Calculated properties

With optB88-vdW, we obtain for HfGeSi₄N₈ (#160) a directionally averaged hole effective mass (harmonic mean) of 0.689 m_0.

With rev-vdW-DF2, we obtain for tin(IV) nitride (#220) (remark: doubtful) a directionally averaged hole effective mass (harmonic mean) of 2.994 m_0.

With DFT (PBE), we obtain for ordered W₀.₇₅Mo₀.₂₅O₃ (#107) (-0.75% biaxial strain in the (100) plane) (remark: doubtful: the gap is so narrow that the bands may be inverted) a directionally averaged hole effective mass (harmonic mean) of 1.640 m_0.

Calculations on ordered Hf₀.₂₅Zr₀.₇₅O₂ (#115) with r²SCAN+D3(BJ) (remark: doubtful) yield a directionally averaged hole effective mass (harmonic mean) of 1.690 m_0.

With r2SCAN meta-GGA, we obtain for ZrO2 (Pca21) (+3% biaxial strain in the (100) plane) a directionally averaged hole effective mass (harmonic mean) of 1.396 m_0, a strain energy of 27.97 meV per atom and a half-trace of the in-plane stress tensor (compression negative) of 12.95 GPa.

Calculations on Al2TeSe (R3m) with DFT-LDA yield a directionally averaged hole effective mass (harmonic mean) of 0.305 m_0, a G_H of 16.81 GPa, a VRH Young's modulus of 42.22 GPa, a C11 of 86.97 GPa and a C12 of 22.51 GPa.

Calculations on Ta₃VO₁₀ (#6) (at 20 GPa) with GLLB-SC yield a directionally averaged hole effective mass (harmonic mean) of 2.396 m_0.

Calculations on SrPbSbI (R3m) with optB88-vdW yield a directionally averaged hole effective mass (harmonic mean) of 0.539 m_0.